DFT results

- interstitial C near the nitrided SiO2/4H-SiC(11-20) interface, 0.9 Å into the 4H-SiC from interface 2, bonded to 1 O at charge +2, bonded to 1 N + 3 Si at charge -2: HSE (remark: one site in one model) net spin moment of the cell at charge 0 0.00 μB, d(C–N), shortest bond of the C atom, q = 0 1.258 Å, q_IAO(C), charge state 0 -0.34 e